Calculated properties

Zr$_2$GeSi$_3$N$_8$ in Pm was studied in PBE, where its mean distance from Ge to its 4 nearest neighbours equals 1.857 Å and its mean distance from Zr to its 4 nearest neighbours equals 2.068 Å.